Calculated properties

[r2SCAN] NbPt9Ga2 [P4/mmm], Cd substituting for Ga, 1 in 4: ΔE_sub = 0.67 eV
[HSE06] barium scandium zirconium oxide (Ba3ScZr2O9) [P-3m1, trigonal], barium-site calcium (site 2 of 2), 1 in 6: ΔE_sub = 0.67 eV
[WC] wurtzite-stannite Cu2MgSiS4, silicon-site indium, 1 in 4 (remark: doubtful: it includes the strain energy of another functional's geometry): ΔE_sub = 1.23 eV
[PBEsol] Ti6Co5Cu intermetallic [Immm, orthorhombic], cobalt-site gallium (site 2 of 3), 1 in 10 (remark: doubtful: it relaxed to a cell whose proportions differ from the given one's by over 8%): ΔE_sub = 0.20 eV
[MACE-MPA-0 (machine-learned potential)] stannite HgCu2SiTe4, copper-site gallium, 1 in 8: ΔE_sub = 0.40 eV
[AM05] MoPt2-type Pt2W, tungsten-site silicon, 1 in 9 (remark: doubtful: it includes the strain energy of another functional's geometry): ΔE_sub = 0.29 eV
[MACE-MPA-0+D3(BJ) (machine-learned potential)] ordered HfSn0.5Ge0.5O4 [Pm, monoclinic], tin-site gallium, 1 in 4: ΔE_sub = 0.55 eV
[PET-MAD-S 1.6 (machine-learned potential)] scandium carbide (Sc2C) [P-3m1, trigonal], scandium-site magnesium, 1 in 18: ΔE_sub = 0.76 eV
[rVV10] ZrIBr2 [Amm2, orthorhombic], bromine-site tellurium (site 1 of 3), 1 in 16: ΔE_sub = 1.12 eV
[PET-OMAD-S (machine-learned potential)] nickel indium selenide (Ni5InSe) [P4/mmm, tetragonal], selenium-site sulfur, 1 in 4: ΔE_sub = -0.73 eV
[PET-OMAD-S (machine-learned potential)] Mg2Ag3Cd3 intermetallic [P-6m2, hexagonal], cadmium-site gold, 1 in 9: ΔE_sub = -0.59 eV
[HSE06] Sc3CP [Cmcm, orthorhombic], carbon-site nitrogen, 1 in 6 (remark: doubtful: it includes the strain energy of another functional's geometry): ΔE_sub = -2.30 eV
[PBEsol] Fe6CoNi5 [P4/mmm], Ru substituting for Co, 1 in 4: ΔE_sub = 0.52 eV
[PBEsol] RuCuAl2 intermetallic [Fm-3m, cubic], aluminum-site cadmium, 1 in 16: ΔE_sub = 1.61 eV
[BEEF-vdW] LaNb2Fe9 intermetallic [C2/m, monoclinic], niobium-site titanium, 1 in 6 (remark: doubtful: it includes the strain energy of another functional's geometry): ΔE_sub = -0.45 eV
[PBEsol] Hf4FeGa intermetallic [P4/mcc, tetragonal], gallium-site aluminum, 1 in 4: ΔE_sub = 0.48 eV
[HSE06] La8Ge5Bi [I-4, tetragonal], germanium-site silicon (site 1 of 2), 1 in 10: ΔE_sub = 0.45 eV
[r2SCAN] Bi3Se3O [P6_3/m, hexagonal], oxygen-site chlorine, 1 in 4 (remark: doubtful): ΔE_sub = 1.30 eV
[rev-vdW-DF2] molybdenum platinum silicide (MoPt2Si3) [Pmc2_1, orthorhombic], silicon-site tin (next to 1 Mo, 5 Pt and 2 Si), 1 in 12 (remark: doubtful: it includes the strain energy of another functional's geometry): ΔE_sub = 1.39 eV
[r2SCAN] MgWPt2 intermetallic [P4/mmm, tetragonal], magnesium-site silver, 1 in 8: ΔE_sub = 0.98 eV
[PBEsol] vanadium telluride (V3Te) [Pm-3n, cubic], tellurium-site selenium, 1 in 8: ΔE_sub = -0.34 eV
[PBEsol] rutile IrO2, iridium-site chromium, 1 in 8 (remark: doubtful): ΔE_sub = -3.33 eV
[MACE-MPA-0 (machine-learned potential)] molybdenum nitride (MoN) [P6_3/mmc, hexagonal], molybdenum-site zinc (site 1 of 2), 1 in 16: ΔE_sub = 1.36 eV
[HSE06] wurtzite-stannite HgCu2SiS4, mercury-site tellurium, 1 in 4: ΔE_sub = 2.53 eV
[HSE06] ZrTiCu intermetallic [P4/nmm, tetragonal], titanium-site hafnium, 1 in 8: ΔE_sub = -0.01 eV
[MACE-MPA-0 (machine-learned potential)] Rb3OI [Pm-3m, cubic], iodine-site sulfur, 1 in 8: ΔE_sub = 0.44 eV
[r2SCAN+SOC] ZrVRh6 intermetallic [P4/mmm, tetragonal], vanadium-site tungsten, 1 in 4: ΔE_sub = 0.38 eV
[r2SCAN+SOC] Zr2Rh2Ag intermetallic [P4/mbm, tetragonal], zirconium-site hafnium, 1 in 12 (remark: doubtful: it includes the strain energy of another functional's geometry): ΔE_sub = -0.05 eV
[r2SCAN] In3B2P2As3 [Cm, monoclinic], arsenic-site silicon (next to 1 B), 1 in 9: ΔE_sub = 0.97 eV
[GAM] MoAl4 intermetallic [Cm, monoclinic], aluminum-site iron (site 2 of 7), 1 in 24 (remark: doubtful: it includes the strain energy of another functional's geometry): ΔE_sub = 1.11 eV
[r2SCAN+D3(BJ)] FeSi-type AlPt, aluminum-site iridium, 1 in 32: ΔE_sub = 3.50 eV
[PET-OMAD-S (machine-learned potential)] In5GaN4As2 [P1], Ge substituting for As (next to 1 Ga and 3 In), 1 in 4: ΔE_sub = 0.89 eV